First-principles data

Task: estimate the r2SCAN+SOC result for orthorhombic ZnGeN2 (remark: doubtful: it includes the strain energy of another functional's geometry).
Answer: ΔE (vs. Ima2 phase) -468.6 meV/atom